DFT results

When an In atom (neighbours O at 2.15, 2.17, 2.27 and 2.37 Å; nearest metal Zn at 2.95 Å; 2.23 Å from the defect) with the most spin in its sphere at an O vacancy holding one H (charge 0; as H on metal; the missing O was bonded to 2 In, 1 Ga and 1 Zn; nearest metals Ga at 2.1 Å, In at 2.2 Å, Zn at 2.3 Å, In at 2.3 Å and Zn at 3.3 Å) in glassy InGaZnO4 is calculated with HSE06 on r2SCAN geometries (remark: not checked against measurements; a learned potential made the glass; the structure isn't a minimum in HSE06; it may ionize in a larger cell; this method's Ga and In couplings were 30 to 70% too small in two measured radicals; the isotropic part lacks core polarization; this form is never the stable one in HSE06), the isotropic part of the ¹¹⁵In hyperfine tensor is 7071 MHz, the smallest-magnitude eigenvalue of the In-115 hyperfine matrix is 6989 MHz, the intermediate-magnitude principal value of the ¹¹⁵In hyperfine tensor is 6991 MHz and the ¹¹⁵In hyperfine interaction along the principal axis of strongest coupling is 7232 MHz.